Simulation summary

r2SCAN+rVV10, harmonic gives CsPaSe3 (space group Pm-3m) (element: Cs) a root-mean-square displacement of Cs along one axis at 0 K by r2SCAN of 0.0492 Å and a root-mean-square displacement of Cs along one axis at 298 K by r2SCAN of 0.143 Å.